Calculated properties

According to PBE+D3(BJ), orthorhombic Ni2Ir3Ge2Si3 (Cmmm) has a calculated density of 11.16 g cm⁻³, an average nearest-neighbor distance ⟨dNN⟩ of 2.414 Å, an a-axis lattice constant of 3.999 Å, a lattice parameter b of 24.30 Å, a c lattice constant of 2.828 Å and an average distance from the Ir site to its first coordination shell of 2.626 Å.